Calculated properties

When substitutional Li on the Te site (LiTe) (site 3 of 5) in gallium telluride (Ga$_{7}$Te$_{10}$) (R32) (1 of 20 replaced) is calculated with optB88-vdW (remark: doubtful: it includes the strain energy of another functional's geometry), the energy of substitution is -0.09 eV.
When substitutional Mo on the Pt site (MoPt) in L12 TiPt$_{3}$ (Pm$\bar{3}$m) (1 of 24 replaced) is calculated with AM05 (remark: doubtful: it includes the strain energy of another functional's geometry), the energy of substitution is 0.77 eV.
We ran r2SCAN meta-GGA on substitutional Pt on the Ni site (PtNi) (site 1 of 3) in Y$_{4}$RhNi$_{3}$ intermetallic (Pmm2) (1 of 12 replaced) and found that its energy of substitution is -1.96 eV.
We ran HSE06 hybrid DFT on substitutional As on the Si site (AsSi) (next to 3 Ge and 1 Si) in Sn$_{3}$Ge$_{2}$Si$_{2}$ (P1) (1 of 8 replaced) (remark: doubtful) and found that its energy of substitution is 0.37 eV.